Computed values

## Hf2PtSe4Te2 (Cm)
r2SCAN+D3(BJ) results
hole mass (harmonic mean over directions): 0.392 m_e

## O₃PbSn (No. 148), at 6 GPa
HSE06 results
remark: doubtful: it includes the strain energy of another functional's geometry
enthalpy relative to the Fd-3m structure: -137.3 meV/atom